Calculated properties

## SiAs (silicon arsenide) (I4mm)
r²SCAN results
D(E) averaged from about 0.2 eV below to about 0.2 eV above EF: 0.194 states/eV per atom
Fermi velocity averaged over the Fermi surface: 15.69 10⁵ m/s
orientationally averaged unscreened plasma frequency: 8.101 eV
ħω_p,ab: 9.671 eV
c-axis Drude plasma frequency: 3.133 eV
directionally averaged resistivity–mean free path product: 11.61 10⁻¹⁶ Ω m²

## ZrPt2S2Te4 (P3m1), +1.5% biaxial strain in the (0001) plane
optB88-vdW results
D(E) averaged from about 0.2 eV below to about 0.2 eV above EF: 0.476 states/eV per atom
energy difference ΔE with respect to the unstrained lattice: 4.186 meV/atom
average in-plane stress (tensile positive): 1.678 GPa

## SrAu4Ag (F-43m)
rMGGAC results
remark: doubtful
D(E) averaged from about 0.2 eV below to about 0.2 eV above EF: 0.433 states/eV per atom

## NbRu2CN2 (Amm2)
r²SCAN results
D(E) averaged from about 0.2 eV below to about 0.2 eV above EF: 0.534 states/eV per atom
orientationally averaged unscreened plasma frequency: 3.036 eV
directionally averaged resistivity–mean free path product: 15.72 10⁻¹⁶ Ω m²

## Ir4Fe (R-3m)
r2SCAN-L results
D(E) averaged from about 0.2 eV below to about 0.2 eV above EF: 0.996 states/eV per atom
spin polarization near the Fermi level: -10.20 %
largest on-site spin moment: 2.738 Bohr magnetons

## SrGa2B2N (I4/mmm)
r²SCAN results
D(E) averaged from about 0.2 eV below to about 0.2 eV above EF: 0.190 states/eV per atom
orientationally averaged unscreened plasma frequency: 5.705 eV
ħω_p,ab: 5.677 eV
c-axis Drude plasma frequency: 5.761 eV
directionally averaged resistivity–mean free path product: 14.56 10⁻¹⁶ Ω m²
ab-plane ρ × λ: 15.57 10⁻¹⁶ Ω m²

## FeAuNi (I4mm)
BLYP results
D(E) averaged from about 0.2 eV below to about 0.2 eV above EF: 0.956 states/eV per atom
Fermi velocity averaged over the Fermi surface: 3.090 10⁵ m/s
spin polarization near the Fermi level: -68.24 %
largest on-site spin moment: 2.716 Bohr magnetons

## SrLa2YRu (P4/mmm)
GGA-PBEsol results
D(E) averaged from about 0.2 eV below to about 0.2 eV above EF: 1.114 states/eV per atom
G_Hill: 19.16 GPa
VRH-averaged elastic modulus E: 50.02 GPa
elastic stiffness c11: 73.61 GPa
elastic stiffness c12: 25.60 GPa
elastic stiffness c13: 28.00 GPa

## HfSc2Ru3 (P4/mmm)
AM05 results
D(E) averaged from about 0.2 eV below to about 0.2 eV above EF: 0.665 states/eV per atom

## CaLaIn4 (Imm2)
GGA-PBEsol results
D(E) averaged from about 0.2 eV below to about 0.2 eV above EF: 0.567 states/eV per atom
G_Hill: 25.60 GPa
VRH-averaged elastic modulus E: 65.89 GPa
Poisson's ratio (Hill): 0.287
longitudinal wave velocity of the polycrystalline aggregate: 3.612 km/s
S-wave velocity of the polycrystalline material: 1.974 km/s

## Ba2SrIn (P4mm)
HSEsol+SOC results
D(E) averaged from about 0.2 eV below to about 0.2 eV above EF: 0.978 states/eV per atom
Fermi velocity averaged over the Fermi surface: 2.805 10⁵ m/s

## Cd4SSeTe2 (Pmm2)
HSE06 results
D(E) averaged from about 0.2 eV below to about 0.2 eV above EF: 0.115 states/eV per atom

## ZnRh2In (Fm-3m)
HISS results
D(E) averaged from about 0.2 eV below to about 0.2 eV above EF: 0.236 states/eV per atom

## Rh (rhodium) (I4/mmm)
LDA results
D(E) averaged from about 0.2 eV below to about 0.2 eV above EF: 1.463 states/eV per atom
Fermi velocity averaged over the Fermi surface: 5.317 10⁵ m/s

## Ni4MnGe3 (Im-3m)
r²SCAN results
remark: not the ground state
D(E) averaged from about 0.2 eV below to about 0.2 eV above EF: 0.394 states/eV per atom
spin polarization near the Fermi level: 0.98 %
largest on-site spin moment: 3.871 Bohr magnetons

## LaPtP (P-6m2)
mBEEF results
D(E) averaged from about 0.2 eV below to about 0.2 eV above EF: 0.402 states/eV per atom
Fermi velocity averaged over the Fermi surface: 3.042 10⁵ m/s

## In4BAs4Sb (R3m)
GGA-PBEsol results
D(E) averaged from about 0.2 eV below to about 0.2 eV above EF: 0.089 states/eV per atom

## TlInS (Cmcm)
HSE06 results
D(E) averaged from about 0.2 eV below to about 0.2 eV above EF: 0.102 states/eV per atom

## HgSnSTe (C2/m), on the lattice of PbSnSTe
r2SCAN+SOC results
D(E) averaged from about 0.2 eV below to about 0.2 eV above EF: 0.460 states/eV per atom

## V4AlC2P (P-6m2)
WC results
D(E) averaged from about 0.2 eV below to about 0.2 eV above EF: 0.473 states/eV per atom

## ZrRhCuSi2 (I-4m2)
LDA results
D(E) averaged from about 0.2 eV below to about 0.2 eV above EF: 0.510 states/eV per atom

## InAlSe2 (P-1), on the lattice of InAlS2
GGA-PBEsol results
D(E) averaged from about 0.2 eV below to about 0.2 eV above EF: 0.049 states/eV per atom

## CaMgZn2Al2 (P-3m1), on the lattice of BaMgZn2Al2
r²SCAN results
D(E) averaged from about 0.2 eV below to about 0.2 eV above EF: 0.387 states/eV per atom
orientationally averaged unscreened plasma frequency: 5.420 eV
ħω_p,ab: 5.502 eV
c-axis Drude plasma frequency: 5.255 eV
directionally averaged resistivity–mean free path product: 14.38 10⁻¹⁶ Ω m²
ab-plane ρ × λ: 13.86 10⁻¹⁶ Ω m²

## Hf3TaO (Pm-3m), +4.5% uniaxial strain along [110]
HISS+SOC results
D(E) averaged from about 0.2 eV below to about 0.2 eV above EF: 0.354 states/eV per atom
energy difference ΔE with respect to the unstrained lattice: 28.18 meV/atom
σ (uniaxial, tension positive): 10.79 GPa

## GdFe2 (F-43m)
r²SCAN results
D(E) averaged from about 0.2 eV below to about 0.2 eV above EF: 0.832 states/eV per atom
spin polarization near the Fermi level: -70.98 %
largest on-site spin moment: 7.756 Bohr magnetons

## LaScGa2 (P4/mmm), +0.5% uniaxial strain along [001]
mBEEF results
D(E) averaged from about 0.2 eV below to about 0.2 eV above EF: 0.598 states/eV per atom
Fermi velocity averaged over the Fermi surface: 3.934 10⁵ m/s
energy difference ΔE with respect to the unstrained lattice: 2.653 meV/atom
σ (uniaxial, tension positive): 1.036 GPa

## TiTa2Nb2 (C2/m)
GGA-PBEsol results
D(E) averaged from about 0.2 eV below to about 0.2 eV above EF: 1.550 states/eV per atom
G_Hill: 46.86 GPa
VRH-averaged elastic modulus E: 129.2 GPa
Poisson's ratio (Hill): 0.378
longitudinal wave velocity of the polycrystalline aggregate: 4.586 km/s
S-wave velocity of the polycrystalline material: 2.028 km/s

## Pt6InAl (P4/mmm)
r²SCAN results
D(E) averaged from about 0.2 eV below to about 0.2 eV above EF: 0.701 states/eV per atom

## CoB (cobalt monoboride) (Pnma), +3% biaxial strain in the (010) plane, other dimensions held
TM results
D(E) averaged from about 0.2 eV below to about 0.2 eV above EF: 0.313 states/eV per atom
energy difference ΔE with respect to the unstrained lattice: 29.18 meV/atom
average in-plane stress (tensile positive): 19.33 GPa

## VRuAgZn (F-43m)
HSE06 results
D(E) averaged from about 0.2 eV below to about 0.2 eV above EF: 0.192 states/eV per atom
spin polarization near the Fermi level: -38.94 %
largest on-site spin moment: 2.043 Bohr magnetons

## RhPdAs (F-43m), on the lattice of RhNiAs
GGA-PBEsol results
D(E) averaged from about 0.2 eV below to about 0.2 eV above EF: 0.519 states/eV per atom
Fermi velocity averaged over the Fermi surface: 4.621 10⁵ m/s
orientationally averaged unscreened plasma frequency: 5.536 eV
directionally averaged resistivity–mean free path product: 11.85 10⁻¹⁶ Ω m²

## BaRuAs (P4/nmm), +1% biaxial strain in the (001) plane
LDA+SOC results
D(E) averaged from about 0.2 eV below to about 0.2 eV above EF: 0.679 states/eV per atom